Relaxed structures from a DFT study of these cases:
- an O vacancy with added H near the interface of monoclinic HfO2(001) on amorphous SiO2
- an O vacancy near the interface of monoclinic HfO2(001) on amorphous SiO2

They can include metastable forms and reference structures, such as a clean host or a free molecule. Learned potentials proposed many of the starting structures, and made any amorphous part.

A periodic cell (HHf50O177Si39, charge +1), relaxed in r2SCAN:
267
Lattice="11.4649 0 0 0.1224 11.5557 0 0 0 26.6217" pbc="T T T"
O 0.536 4.075 0.048
O 10.495 1.829 0.098
O 2.885 8.642 0.082
O 7.943 8.832 0.108
O 3.451 11.318 0.084
O 1.183 6.728 0.211
O 6.143 4.161 0.296
O 2.783 2.293 0.504
O 9.652 5.293 0.535
O 0.591 9.306 0.507
O 7.456 0.249 0.615
O 5.469 7.011 0.744
Hf 5.684 11.398 0.662
Hf 3.558 6.781 0.933
Hf 9.998 9.016 0.969
Hf 0.783 2.234 1.213
Hf 7.754 4.496 1.228
Hf 9.125 0.789 1.393
Hf 4.719 3.191 1.373
Hf 2.406 10.097 1.539
Hf 0.134 5.582 1.578
Hf 6.825 7.994 1.671
O 1.189 0.312 1.771
O 8.303 2.691 1.802
O 3.607 4.904 1.751
O 5.851 9.732 1.887
O 10.633 7.356 2.005
O 5.47 1.452 2.361
O 10.129 10.693 2.398
O 0.911 3.773 2.541
O 7.749 6.169 2.457
O 3.287 8.354 2.562
O 10.814 1.751 2.738
O 8.614 8.674 2.728
O 6.293 4.029 2.817
O 1.666 6.274 2.834
O 3.849 10.968 2.78
O 3.536 2.855 3.224
O 10.329 5.122 3.239
O 8.139 0.562 3.282
O 1.244 9.738 3.27
O 5.884 7.583 3.492
Hf 0.211 0.003 3.644
Hf 7.138 2.297 3.672
Hf 2.619 4.622 3.69
Hf 9.496 6.974 3.706
Hf 4.833 9.354 3.739
Hf 3.971 1.058 4.016
Hf 10.857 3.357 4.145
Hf 1.768 7.937 4.121
Hf 8.666 10.309 4.091
Hf 6.317 5.694 4.16
O 1.931 0.793 4.409
O 8.85 3.044 4.502
O 4.318 5.397 4.478
O 6.652 10.034 4.461
O 11.223 7.569 4.57
O 5.86 1.319 5.034
O 10.544 10.558 5.05
O 1.305 3.642 5.102
O 8.216 5.935 5.112
O 3.642 8.254 5.157
O 11.144 1.477 5.342
O 4.368 10.73 5.349
O 6.592 3.787 5.381
O 2.057 6.084 5.428
O 8.947 8.394 5.39
O 3.588 2.054 5.901
O 1.358 8.981 5.926
O 8.276 11.311 5.931
O 10.495 4.381 5.969
O 5.956 6.601 6.054
Hf 1.588 1.747 6.276
Hf 8.475 4.064 6.332
Hf 10.85 8.627 6.344
Hf 6.276 10.971 6.289
Hf 3.928 6.362 6.368
Hf 9.899 0.432 6.698
Hf 5.309 2.756 6.701
Hf 3.104 9.665 6.731
Hf 0.766 5.07 6.779
Hf 7.697 7.355 6.781
O 2.127 11.456 7.048
O 8.957 2.246 7.137
O 4.358 4.538 7.144
O 6.714 9.137 7.111
O 11.294 6.854 7.233
O 6.204 1.061 7.663
O 1.643 3.36 7.719
O 10.867 10.293 7.656
O 8.565 5.663 7.761
O 4 7.969 7.765
O 4.773 10.534 7.939
O 0.09 1.301 7.963
O 7 3.637 7.988
O 2.445 5.926 8.052
O 9.346 8.203 8.075
O 8.813 0.099 8.527
O 4.264 2.438 8.54
O 2.003 9.313 8.508
O 11.154 4.714 8.65
O 6.652 7.043 8.688
Hf 7.886 1.889 8.898
Hf 5.665 8.819 8.938
Hf 1.084 11.12 8.872
Hf 3.303 4.206 8.969
Hf 10.222 6.512 9.074
Hf 4.692 0.61 9.283
Hf 9.363 9.873 9.342
Hf 0.15 2.892 9.372
Hf 7.072 5.206 9.402
Hf 2.508 7.567 9.421
O 2.691 0.275 9.675
O 7.392 9.545 9.738
O 9.618 2.464 9.873
O 5.059 4.905 9.872
O 0.536 7.137 9.887
O 11.254 10.098 10.223
O 6.568 0.851 10.266
O 2.002 3.191 10.322
O 8.917 5.364 10.368
O 4.421 7.732 10.394
O 7.292 3.302 10.529
O 5.131 10.238 10.519
O 0.438 0.982 10.563
O 2.783 5.605 10.671
O 9.724 7.825 10.827
O 4.294 1.648 11.079
O 2.124 8.864 11.095
O 8.964 10.971 11.147
O 11.25 3.842 11.311
Hf 2.297 1.22 11.535
O 6.678 6.124 11.529
Hf 9.189 3.645 11.571
Hf 4.675 5.919 11.637
Hf 0.155 8.334 11.631
Hf 7.053 10.479 11.608
Hf 6.101 2.223 11.801
Hf 3.865 9.479 11.909
Hf 10.739 11.545 11.863
Hf 1.522 4.62 12.034
O 3.005 11.145 12.349
Hf 8.342 7 12.363
O 7.52 8.769 12.366
O 4.96 3.876 12.527
O 1.414 6.91 12.583
O 10.983 9.826 12.737
O 9.633 1.664 12.808
O 7.185 0.721 12.879
O 2.469 2.921 12.875
O 7.636 3.133 13.04
O 9.485 5.07 12.976
O 3.987 7.69 12.993
O 5.448 10.523 13.096
O 0.673 0.664 13.181
O 3.171 5.381 13.321
O 10.534 7.178 13.451
O 4.724 1.601 13.614
Si 8.24 1.744 13.649
Si 3.943 3.106 13.571
Si 2.683 6.905 13.599
Si 10.874 5.403 13.833
H 10.639 7.809 14.182
Si 5.009 0.059 14.256
O 7.963 6.874 14.308
O 1.595 9.847 14.289
Si 0.821 11.308 14.507
O 3.822 3.502 15.088
O 2.299 7.428 15.081
O 3.915 11.022 15.1
O 10.781 11.021 15.107
O 8.192 1.71 15.269
O 6.128 0.275 15.386
O 10.66 5.139 15.446
O 9.003 9.002 15.458
Si 1.616 8.822 15.559
O 1.522 0.442 15.74
Si 8.242 7.562 15.721
O 11.513 8.613 15.907
Si 10.323 9.742 16.009
Si 6.879 1.419 16.234
Si 2.902 11.152 16.34
O 5.991 2.777 16.403
Si 4.598 3.619 16.492
O 6.859 7.788 16.489
O 4.778 5.204 16.725
O 2.41 9.632 16.725
O 9.14 6.704 16.778
Si 10.376 5.686 16.962
O 0.223 6.479 17.48
O 10.137 10.209 17.517
O 3.448 0.367 17.575
O 3.564 3.024 17.567
O 4.617 7.751 17.643
O 7.199 0.82 17.698
Si 6.136 8.333 17.807
O 6.389 9.919 17.825
Si 4.243 6.186 17.907
O 2.67 6.026 18.128
O 10.092 4.581 18.152
Si 3.102 1.731 18.402
O 1.522 1.738 18.69
Si 1.222 6.343 18.74
Si 7.036 11.113 18.709
Si 10.048 10.58 19.081
O 5.038 5.677 19.214
O 6.675 7.745 19.231
O 10.785 0.357 19.344
O 8.464 10.753 19.403
O 1.266 7.709 19.579
O 3.978 1.755 19.738
Si 10.741 4.341 19.659
O 0.687 5.143 19.681
Si 0.402 1.449 19.83
O 5.914 11.377 19.834
O 11.022 2.801 20.013
O 10.725 9.399 19.958
Si 6.17 6.449 20.061
O 7.41 5.468 20.316
O 1.827 10.089 20.445
Si 0.713 8.9 20.493
Si 4.822 0.777 20.7
O 9.814 4.865 20.881
O 1.183 0.962 21.182
O 5.867 1.677 21.528
Si 8.356 5.004 21.541
O 5.47 6.811 21.484
Si 2.202 11.204 21.578
O 3.805 11.522 21.556
O 5.242 4.172 21.962
O 0.556 8.444 22.044
O 7.774 3.579 22.122
Si 6.273 2.985 22.364
Si 5.046 5.672 22.556
O 8.323 6.164 22.7
O 1.715 10.581 23.015
O 3.553 5.8 23.095
Si 0.747 9.303 23.402
O 6.017 5.794 23.846
O 6.081 2.482 23.903
O 10.777 9.786 23.947
Si 7.405 6.575 23.991
O 10.134 0.682 24.32
O 7.121 8.139 24.255
O 11.233 2.974 24.41
O 1.711 4.665 24.357
O 8.281 10.394 24.491
O 3.544 1.421 24.579
Si 3.222 5.161 24.553
O 1.337 8.377 24.589
O 10.713 5.494 24.756
Si 9.81 10.747 24.794
Si 4.822 2.424 24.894
O 4.144 3.879 24.942
Si 0.333 4.347 25.058
Si 11.092 1.598 25.195
O 8.145 6.002 25.324
Si 7.276 9.393 25.286
O 1.131 1.061 25.661
O 3.454 6.218 25.697
O 5.944 10.18 25.711
Si 9.69 6.203 25.78
Si 2.764 1.087 25.965
O 10.143 7.715 26.006
Si 1.384 8.208 26.188
O 5.225 1.82 26.366
O 9.976 10.757 26.415

A periodic cell (HHf50O177Si39, net moment 1 μB), relaxed in r2SCAN:
267
Lattice="11.4649 0 0 0.1224 11.5557 0 0 0 26.6217" pbc="T T T"
O 10.494 1.851 0.118
O 0.541 4.094 0.061
O 2.872 8.66 0.087
O 7.929 8.82 0.1
O 3.445 11.335 0.085
O 1.179 6.742 0.217
O 6.155 4.176 0.313
O 2.778 2.311 0.508
O 9.63 5.312 0.516
O 0.576 9.319 0.519
O 7.448 0.256 0.625
Hf 5.677 11.403 0.665
O 5.45 7.02 0.751
Hf 3.538 6.79 0.937
Hf 9.981 9.025 0.98
Hf 0.778 2.246 1.235
Hf 7.757 4.502 1.259
Hf 9.116 0.798 1.413
Hf 4.718 3.203 1.386
Hf 0.117 5.594 1.591
Hf 2.395 10.11 1.552
O 3.596 4.913 1.749
Hf 6.805 8.002 1.683
O 1.179 0.326 1.779
O 8.3 2.696 1.82
O 5.832 9.739 1.883
O 10.613 7.364 2.008
O 5.454 1.456 2.362
O 10.117 10.7 2.409
O 7.733 6.178 2.477
O 0.891 3.786 2.555
O 3.27 8.36 2.564
O 8.596 8.685 2.722
O 10.802 1.758 2.752
O 6.28 4.032 2.835
O 1.649 6.28 2.835
O 3.833 10.976 2.788
O 3.522 2.867 3.227
O 10.299 5.125 3.235
O 8.127 0.572 3.292
O 1.231 9.749 3.276
O 5.87 7.593 3.502
Hf 0.194 0.014 3.664
Hf 7.123 2.304 3.699
Hf 2.598 4.631 3.704
Hf 9.469 6.984 3.719
Hf 4.813 9.362 3.752
Hf 3.953 1.069 4.031
Hf 1.75 7.945 4.133
Hf 8.645 10.314 4.106
Hf 10.831 3.367 4.17
Hf 6.296 5.701 4.187
O 1.914 0.808 4.412
O 8.828 3.055 4.523
O 4.298 5.405 4.481
O 6.629 10.053 4.456
O 11.201 7.571 4.571
O 5.842 1.331 5.041
O 1.284 3.655 5.111
O 8.202 5.943 5.142
O 10.526 10.565 5.058
O 3.621 8.266 5.158
O 11.125 1.484 5.351
O 6.575 3.8 5.401
O 2.035 6.092 5.426
O 8.918 8.402 5.372
O 4.348 10.742 5.352
O 3.569 2.066 5.906
O 1.334 8.985 5.927
O 8.255 11.313 5.937
O 10.471 4.394 5.982
O 5.93 6.598 6.067
Hf 1.566 1.757 6.294
Hf 10.819 8.638 6.345
Hf 6.252 10.975 6.302
Hf 8.447 4.076 6.374
Hf 3.897 6.37 6.387
Hf 9.876 0.435 6.725
Hf 5.286 2.773 6.728
Hf 3.075 9.675 6.746
Hf 0.749 5.08 6.803
Hf 7.67 7.36 6.808
O 2.106 11.47 7.043
O 8.935 2.254 7.143
O 4.329 4.547 7.149
O 6.676 9.132 7.093
O 11.281 6.868 7.244
O 6.181 1.066 7.668
O 1.619 3.366 7.729
O 10.85 10.293 7.659
O 8.548 5.66 7.828
O 3.97 7.975 7.761
O 4.749 10.544 7.938
O 0.069 1.311 7.969
O 6.974 3.646 8.014
O 2.415 5.93 8.047
O 9.318 8.216 8.015
O 8.794 0.105 8.532
O 4.241 2.45 8.55
O 1.978 9.339 8.51
O 11.124 4.723 8.662
O 6.636 7.054 8.704
Hf 7.856 1.884 8.902
Hf 1.06 11.135 8.89
Hf 3.289 4.227 9.003
Hf 5.624 8.829 8.953
Hf 10.198 6.538 9.072
Hf 4.666 0.618 9.299
Hf 0.158 2.906 9.392
Hf 2.476 7.581 9.45
Hf 9.355 9.84 9.36
Hf 7.042 5.231 9.498
O 2.673 0.288 9.675
O 7.356 9.571 9.717
O 9.608 2.451 9.874
O 5.034 4.904 9.871
O 0.476 7.147 9.915
O 11.239 10.136 10.224
O 6.553 0.858 10.268
O 2.007 3.195 10.326
O 4.391 7.8 10.385
O 7.305 3.295 10.543
O 8.956 5.405 10.539
O 5.107 10.271 10.519
O 0.429 1 10.574
O 2.693 5.772 10.65
O 9.615 7.978 10.665
O 4.286 1.657 11.093
O 2.079 8.831 11.122
O 8.943 10.964 11.149
O 11.245 3.824 11.322
O 6.67 6.084 11.5
Hf 2.28 1.215 11.559
Hf 9.234 3.569 11.555
Hf 7.022 10.499 11.586
Hf 4.585 5.861 11.685
Hf 0.092 8.243 11.706
Hf 6.087 2.234 11.818
Hf 3.839 9.443 11.895
Hf 10.738 11.493 11.856
Hf 1.605 4.645 12.036
Hf 8.347 7.068 12.244
O 3.006 11.133 12.341
O 7.491 8.783 12.361
O 4.999 3.837 12.644
O 9.614 1.605 12.789
O 1.404 7.063 12.817
O 10.951 9.784 12.75
O 7.159 0.714 12.879
O 2.478 2.866 12.907
O 10.412 6.838 12.915
O 7.639 3.116 13.047
O 4.023 7.709 13.031
O 5.451 10.485 13.093
O 0.666 0.628 13.175
O 9.629 4.528 13.43
O 3.174 5.426 13.378
O 4.725 1.542 13.638
Si 8.236 1.714 13.639
Si 3.939 3.033 13.605
Si 2.736 6.957 13.711
Si 11.062 5.467 13.753
H 8.883 4.695 14.03
O 8.065 6.72 14.23
Si 5.022 0.007 14.259
O 1.62 9.835 14.33
Si 0.838 11.29 14.511
O 3.777 3.417 15.126
O 3.939 10.966 15.116
O 10.805 10.992 15.117
O 2.443 7.471 15.222
O 8.193 1.692 15.263
O 6.145 0.231 15.392
O 10.957 5.424 15.421
O 9.05 8.925 15.362
Si 8.298 7.49 15.623
Si 1.655 8.833 15.622
O 1.552 0.467 15.717
O 0.103 8.6 15.973
Si 10.343 9.674 15.96
Si 6.883 1.387 16.23
Si 2.921 11.175 16.337
O 5.997 2.752 16.397
O 6.901 7.764 16.375
Si 4.606 3.605 16.486
O 4.784 5.202 16.653
O 9.134 6.636 16.738
O 2.408 9.688 16.791
Si 10.485 5.779 16.938
O 3.506 0.423 17.534
O 10.05 10.153 17.463
O 3.614 3.079 17.635
O 4.668 7.737 17.576
O 7.211 0.798 17.699
O 0.184 6.641 17.653
Si 6.202 8.286 17.72
Si 4.249 6.185 17.836
O 6.466 9.87 17.807
O 10.216 4.572 18.049
O 2.673 6.051 18.078
Si 3.145 1.75 18.403
O 1.562 1.733 18.672
Si 7.075 11.077 18.701
Si 1.27 6.352 18.802
Si 10.075 10.532 19.022
O 5.03 5.648 19.145
O 6.73 7.662 19.138
O 10.843 0.3 19.271
O 8.504 10.742 19.414
Si 10.785 4.314 19.584
O 4.009 1.732 19.747
O 0.748 5.089 19.673
O 1.395 7.65 19.733
Si 0.422 1.419 19.781
O 5.936 11.336 19.821
O 11.018 2.762 19.94
O 10.79 9.346 19.873
Si 6.178 6.397 19.986
O 7.395 5.391 20.259
Si 0.751 8.891 20.511
O 1.857 10.085 20.46
Si 4.859 0.748 20.694
O 9.818 4.839 20.785
O 1.192 0.957 21.153
O 5.478 6.774 21.409
O 5.912 1.649 21.516
Si 8.372 4.981 21.477
Si 2.222 11.214 21.578
O 3.83 11.518 21.563
O 5.253 4.146 21.944
O 7.794 3.571 22.109
O 0.519 8.497 22.068
Si 6.294 2.968 22.352
Si 5.063 5.659 22.511
O 8.341 6.174 22.608
O 1.726 10.612 23.023
O 3.579 5.798 23.077
Si 0.744 9.348 23.422
O 6.051 5.81 23.784
O 6.085 2.471 23.892
Si 7.44 6.593 23.918
O 10.783 9.841 23.973
O 7.144 8.154 24.212
O 10.105 0.723 24.347
O 11.234 3.001 24.425
O 1.743 4.653 24.363
Si 3.249 5.175 24.547
O 8.276 10.409 24.501
O 3.539 1.449 24.585
O 1.329 8.408 24.599
O 10.76 5.529 24.762
Si 9.797 10.783 24.817
Si 4.832 2.435 24.895
O 4.184 3.904 24.937
Si 0.359 4.366 25.071
Si 11.086 1.627 25.215
O 8.185 6.015 25.237
Si 7.273 9.39 25.278
O 1.124 1.075 25.66
O 3.456 6.242 25.685
O 5.941 10.178 25.706
Si 9.702 6.224 25.762
Si 2.758 1.107 25.971
O 10.146 7.736 26.004
Si 1.37 8.226 26.199
O 5.231 1.836 26.368
O 9.961 10.779 26.435

A periodic cell (HHf50O177Si39, net moment 1 μB), relaxed in r2SCAN:
267
Lattice="11.4649 0 0 0.1224 11.5557 0 0 0 26.6217" pbc="T T T"
O 10.497 1.829 0.107
O 0.536 4.078 0.056
O 2.874 8.645 0.086
O 7.93 8.817 0.099
O 3.45 11.32 0.088
O 1.175 6.73 0.207
O 6.152 4.163 0.304
O 2.782 2.295 0.509
O 9.639 5.297 0.52
O 0.582 9.307 0.517
O 7.453 0.239 0.625
Hf 5.68 11.394 0.671
O 5.447 7.005 0.76
Hf 3.534 6.777 0.946
Hf 9.985 9.014 0.974
Hf 0.781 2.232 1.227
Hf 7.758 4.489 1.245
Hf 9.122 0.787 1.406
Hf 4.723 3.19 1.385
Hf 0.125 5.583 1.585
Hf 2.401 10.097 1.552
O 3.597 4.894 1.745
Hf 6.81 7.989 1.676
O 1.185 0.312 1.776
O 8.304 2.684 1.807
O 5.836 9.726 1.882
O 10.62 7.353 2
O 5.464 1.444 2.363
O 10.126 10.689 2.402
O 0.902 3.774 2.547
O 7.741 6.166 2.464
O 3.279 8.351 2.564
O 10.808 1.748 2.743
O 8.603 8.675 2.716
O 6.289 4.02 2.825
O 1.665 6.275 2.823
O 3.843 10.966 2.789
O 3.536 2.855 3.233
O 10.317 5.119 3.234
O 8.14 0.563 3.291
O 1.244 9.74 3.284
O 5.886 7.586 3.502
Hf 0.204 0.004 3.66
Hf 7.132 2.293 3.692
Hf 2.606 4.618 3.697
Hf 9.48 6.975 3.71
Hf 4.825 9.352 3.752
Hf 3.963 1.056 4.033
Hf 1.763 7.934 4.135
Hf 8.656 10.302 4.1
Hf 10.841 3.355 4.16
Hf 6.311 5.688 4.172
O 1.924 0.797 4.409
O 6.639 10.05 4.449
O 8.837 3.05 4.507
O 4.31 5.398 4.464
O 11.214 7.569 4.562
O 5.855 1.319 5.04
O 1.295 3.638 5.104
O 8.212 5.932 5.121
O 10.54 10.552 5.054
O 3.635 8.255 5.156
O 11.134 1.474 5.341
O 6.583 3.788 5.392
O 2.048 6.075 5.415
O 8.928 8.391 5.362
O 4.359 10.727 5.36
O 3.582 2.042 5.915
O 8.269 11.293 5.937
O 10.481 4.379 5.975
O 1.355 8.958 5.95
O 5.944 6.578 6.058
Hf 1.576 1.745 6.291
Hf 10.83 8.627 6.339
Hf 6.267 10.965 6.303
Hf 8.455 4.067 6.363
Hf 3.918 6.347 6.367
Hf 9.889 0.431 6.718
Hf 5.304 2.758 6.725
Hf 0.755 5.061 6.79
Hf 7.682 7.349 6.792
Hf 3.096 9.665 6.751
O 2.11 11.446 7.038
O 8.942 2.244 7.127
O 4.332 4.527 7.136
O 6.675 9.115 7.08
O 11.298 6.857 7.227
O 6.192 1.05 7.668
O 1.633 3.355 7.72
O 10.874 10.283 7.657
O 8.557 5.66 7.788
O 3.984 7.948 7.751
O 0.082 1.302 7.957
O 6.989 3.637 8.01
O 2.426 5.913 8.036
O 9.334 8.212 8.001
O 4.762 10.526 7.951
O 8.823 0.106 8.525
O 4.266 2.442 8.557
O 2.029 9.338 8.569
O 11.151 4.727 8.652
O 6.65 7.051 8.7
Hf 7.89 1.892 8.915
Hf 1.074 11.135 8.884
Hf 3.296 4.198 9.002
Hf 5.65 8.818 8.953
Hf 10.207 6.53 9.06
Hf 4.7 0.611 9.299
Hf 9.377 9.843 9.334
Hf 0.148 2.904 9.393
Hf 2.495 7.526 9.382
Hf 7.052 5.222 9.489
O 2.696 0.289 9.656
O 7.383 9.591 9.677
O 9.62 2.45 9.863
O 5.022 4.921 9.852
O 0.477 7.189 9.913
O 11.261 10.123 10.233
O 6.587 0.857 10.272
O 2.022 3.172 10.324
O 8.958 5.409 10.449
O 4.374 7.824 10.386
O 5.17 10.272 10.533
O 0.454 0.99 10.557
O 7.301 3.3 10.551
O 2.67 5.773 10.657
O 9.596 7.971 10.664
O 4.306 1.629 11.099
O 8.975 10.964 11.13
O 2.11 8.769 11.2
O 11.266 3.788 11.309
Hf 2.307 1.2 11.542
O 6.667 6.011 11.51
Hf 9.214 3.621 11.61
Hf 7.09 10.464 11.587
Hf 4.587 5.809 11.691
Hf 11.383 8.285 11.705
Hf 6.12 2.21 11.828
H 2.103 7.968 11.832
Hf 10.624 0.001 11.85
Hf 1.581 4.621 12.036
Hf 4.001 9.46 11.956
Hf 8.337 6.949 12.337
O 7.458 8.707 12.285
O 3.016 11.07 12.283
O 4.998 3.816 12.644
O 1.44 7.09 12.744
O 9.634 1.625 12.826
O 10.936 9.856 12.76
O 7.193 0.662 12.903
O 2.484 2.849 12.901
O 10.412 7.021 13.019
O 7.611 3.065 13.066
O 9.462 4.826 13.137
O 4 7.68 13.056
O 5.482 10.462 13.13
O 0.71 0.629 13.161
O 3.129 5.392 13.4
O 4.728 1.516 13.639
Si 3.943 3.012 13.606
Si 8.243 1.697 13.669
Si 10.888 5.468 13.705
Si 2.715 6.92 13.742
Si 5.043 0.004 14.29
O 7.974 6.862 14.281
O 1.6 9.826 14.332
Si 0.844 11.295 14.505
O 3.79 3.401 15.126
O 3.945 10.945 15.111
O 10.81 11.037 15.121
O 2.366 7.447 15.229
O 8.202 1.67 15.293
O 6.143 0.235 15.432
O 10.8 5.321 15.373
O 9.009 9.02 15.421
Si 1.617 8.835 15.632
O 1.571 0.465 15.706
Si 8.278 7.57 15.677
O 11.533 8.649 16.013
Si 10.326 9.743 15.992
Si 6.89 1.397 16.26
Si 2.927 11.164 16.336
O 5.998 2.757 16.416
Si 4.604 3.602 16.494
O 6.889 7.798 16.453
O 4.772 5.2 16.663
O 9.157 6.72 16.757
O 2.409 9.678 16.785
Si 10.44 5.753 16.896
O 3.505 0.415 17.535
O 0.235 6.554 17.524
O 10.058 10.248 17.488
O 3.601 3.068 17.632
O 4.645 7.742 17.611
O 7.202 0.817 17.736
Si 6.168 8.318 17.776
O 6.415 9.905 17.84
Si 4.254 6.18 17.857
O 10.159 4.598 18.064
O 2.686 6.03 18.112
Si 3.132 1.741 18.404
O 1.548 1.712 18.675
Si 7.05 11.096 18.733
Si 1.251 6.356 18.751
Si 10.049 10.571 19.057
O 5.053 5.648 19.156
O 6.695 7.713 19.201
O 10.802 0.338 19.34
O 8.475 10.748 19.443
Si 10.758 4.345 19.585
O 1.336 7.695 19.634
O 0.707 5.139 19.669
Si 0.412 1.444 19.803
O 3.987 1.733 19.754
O 11.03 2.8 19.944
O 10.755 9.373 19.896
O 5.917 11.347 19.857
Si 6.169 6.42 20.018
O 7.394 5.427 20.288
Si 0.73 8.903 20.487
O 1.832 10.105 20.451
Si 4.832 0.759 20.715
O 9.808 4.849 20.808
O 1.187 0.98 21.172
O 5.453 6.783 21.436
O 5.884 1.661 21.536
Si 8.365 4.99 21.5
Si 2.199 11.222 21.583
O 3.807 11.524 21.58
O 5.242 4.153 21.957
O 0.539 8.472 22.043
O 7.783 3.576 22.115
Si 6.284 2.976 22.364
Si 5.049 5.661 22.531
O 8.337 6.169 22.645
O 1.701 10.603 23.02
O 3.563 5.795 23.092
Si 0.736 9.323 23.405
O 6.037 5.804 23.805
O 6.09 2.48 23.906
Si 7.426 6.585 23.945
O 10.764 9.8 23.948
O 7.134 8.147 24.226
O 10.126 0.692 24.33
O 11.233 2.98 24.419
O 1.729 4.648 24.364
O 8.272 10.404 24.496
O 3.547 1.432 24.586
Si 3.236 5.163 24.557
O 1.327 8.397 24.591
O 10.739 5.505 24.757
Si 9.8 10.757 24.801
Si 4.831 2.427 24.901
O 4.167 3.888 24.944
Si 0.346 4.349 25.066
Si 11.093 1.603 25.205
O 8.167 6.007 25.27
Si 7.27 9.389 25.28
O 1.131 1.061 25.659
O 3.452 6.226 25.696
O 5.938 10.175 25.708
Si 9.696 6.209 25.767
Si 2.765 1.091 25.971
O 10.143 7.721 26
Si 1.373 8.215 26.192
O 5.232 1.823 26.372
O 9.968 10.758 26.42
